DFT results

DFT (r2SCAN) gives the point defect Zr_V in gurimite (Ba3V2O8) (sublattice concentration 1/4) (remark: doubtful) a substitution energy of 2.23 eV.
MACE-MPA-0 (machine-learned potential) predicts that Li substituting for B in wurtzite BP (P63mc) (1 in 24) has a substitution energy of 1.78 eV.
DFT-PBEsol gives the point defect Sr_Rb (site 1 of 2) in Rb2InBiBr6 (R3) (sublattice concentration 1/6) a substitution energy of -0.23 eV.
DFT (r2SCAN) gives Sr substituting for Y in M'-YTaO4 (P2/c) (1 in 4) a substitution energy of 4.88 eV.